Computed values

[DFT (r2SCAN)] CaRuIn₄ (Pmma): Drude plasma frequency = 3.32 eV, RMS Fermi velocity = 4.08 ×10⁵ m/s, bulk resistivity × electron mean free path = 20.1 ×10⁻¹⁶ Ω m², lowest free-carrier plasma energy = 2.55 eV, largest intraband plasma frequency = 4.09 eV, ρλ product along the best axis = 14.2 ×10⁻¹⁶ Ω m²
[DFT (r2SCAN)] Ca₂(SO₄)(OH)₂ (C2/c): stiffness matrix element C46 = -1.8 GPa